Calculations on the (112) surface plane of monoclinic B8 Mg1 Mo3 [C2/m, #12] with r2SCAN meta-GGA yield a surface energy per unit area of 1.7 J m-2.

Calculations on the (110) surface plane of cubic Ag3 Ge2 P6 Si3 [I-43m, #217] with r2SCAN meta-GGA (remark: perhaps lowered by a distortion) yield a surface energy per unit area of 1.1 J m-2.

Calculations on the (001) surface plane of monoclinic Ag2 Cd2 P3 S9 [C2, #5] with r2SCAN meta-GGA yield a surface energy per unit area of 0.0 J m-2.

With r2SCAN+rVV10, we obtain for the (001) surface plane of monoclinic ordered CdSnSb₀.₅As₁.₅ [C2, #5] a surface energy per unit area of 0.7 J m-2.

With r2SCAN+rVV10, we obtain for the (0001) surface plane of trigonal Ge1 Te4 Zn2 [P-3m1, #164] a surface energy per unit area of 0.1 J m-2.

With GGA-PBEsol, we obtain for the (102) surface plane of orthorhombic B4 Fe1 Re1 [Pmma, #51] a surface energy per unit area of 3.4 J m-2.

With r2SCAN+rVV10, we obtain for the (210) surface plane of orthorhombic Al2 As4 Ge1 Mg1 [Pmn2₁, #31] a surface energy per unit area of 0.8 J m-2.

With r2SCAN meta-GGA, we obtain for the (11-4) surface of Nb11VB23H [P1] a surface energy per unit area of 2.0 J m-2.

With r2SCAN meta-GGA, we obtain for the (001) surface plane of triclinic Cr1 O24 Sn7 Sr8 [P-1, #2] a surface energy per unit area of 1.3 J m-2.

Calculations on the (010) surface plane of monoclinic Ni1 O2 Sr1 [C2/c, #15] (without spin polarization) with r2SCAN meta-GGA yield a surface energy per unit area of 0.8 J m-2.

With r2SCAN+rVV10, we obtain for the (10-10) surface of K2SbOF5 [P31] a surface energy per unit area of 0.3 J m-2.

With GGA-PBEsol, we obtain for the (213) surface plane of tetragonal B3 Re4 V1 [I4/mcm, #140] a surface energy per unit area of 3.0 J m-2.

Calculations on the (001) surface plane of monoclinic Cu10 Ge4 Ni1 Zn1 [P2₁/m, #11] (without spin polarization) with r2SCAN meta-GGA yield a surface energy per unit area of 1.0 J m-2.

Calculations on the (10-1) surface plane of monoclinic O2 Sr1 [C2/c, #15] with r2SCAN meta-GGA yield a surface energy per unit area of 0.5 J m-2.

With r2SCAN meta-GGA, we obtain for the (101) surface plane of orthorhombic Bi2 O6 Te1 [P2₁2₁2₁, #19] a surface energy per unit area of 0.5 J m-2.

Calculations on the (0001) surface plane of trigonal Bi2 Se1 [P-3m1, #164] (different surface termination) with r2SCAN+rVV10 yield a surface energy per unit area of 0.2 J m-2.

With r2SCAN+rVV10, we obtain for the (111) surface plane of triclinic B38 Ba1 N38 [P-1, #2] (remark: perhaps lowered by a distortion) a surface energy per unit area of 1.8 J m-2.

Calculations on the (110) surface plane of zinc-blende MgSe with r2SCAN meta-GGA yield a surface energy per unit area of 0.5 J m-2.

With r2SCAN+rVV10, we obtain for the (101) surface of Cs8PdI6 [I4/mmm] a surface energy per unit area of 0.2 J m-2.

Calculations on the (20-1) surface of LaNiGa [P21/c] (no spin) with r2SCAN meta-GGA yield a surface energy per unit area of 1.1 J m-2.

Calculations on the (112) surface plane of tetragonal Ba4 O8 Te1 V2 [I-42d, #122] with r2SCAN meta-GGA (remark: perhaps lowered by a distortion) yield a surface energy per unit area of 0.5 J m-2.

Calculations on the (22-1) surface of AgGaGe2O6 [C2/c] with r2SCAN meta-GGA yield a surface energy per unit area of 1.0 J m-2.

Calculations on the (100) surface of Al2TiO5 [Cc] with r2SCAN meta-GGA yield a surface energy per unit area of 1.6 J m-2.

Calculations on the (100) surface of Ni10Pd6B [Im-3m] with r2SCAN meta-GGA yield a surface energy per unit area of 1.9 J m-2.

With r2SCAN+rVV10, we obtain for the (102) surface of YCuAs2 [P4/nmm] a surface energy per unit area of 1.1 J m-2.

With r2SCAN meta-GGA, we obtain for the (100) surface plane of orthorhombic LaVO₃ a surface energy per unit area of 1.4 J m-2.

Calculations on the (211) surface plane of cubic O7 Po2 Y2 [Fd-3m, #227] with r2SCAN meta-GGA (remark: perhaps lowered by a distortion) yield a surface energy per unit area of 0.7 J m-2.

Calculations on the (100) surface plane of trirutile NiTa₂O₆ with r2SCAN+U yield a surface energy per unit area of 1.3 J m-2.

With r2SCAN+rVV10, we obtain for the (01-11) surface of BaLa2O2N [P-3m1] a surface energy per unit area of 0.9 J m-2.

With r2SCAN meta-GGA, we obtain for the (10-11) surface plane of rhombohedral Ag3 Li1 O12 Ta4 [R3, #146] a surface energy per unit area of 0.9 J m-2.

Calculations on the (3-1-21) surface plane of rhombohedral Al4 Ni1 Pt3 [R3, #146] (without spin polarization) with r2SCAN meta-GGA yield a surface energy per unit area of 1.9 J m-2.

Calculations on the (110) surface plane of monoclinic Cd1 P1 Sb1 Sn1 [Cc, #9] with r2SCAN+rVV10 (remark: may be polar) yield a surface energy per unit area of 0.7 J m-2.